DFT results

DFT (PBEsol) predicts that a neutral Ni vacancy (VNi) (site 4 of 4) in Fe4CoPdNi2 (space group Pm) (supercell size: 48 atoms) has an average displacement of first-nearest-neighbor atoms away from the defect site of -0.050 Å and a max. displacement of host atoms of 0.212 Å.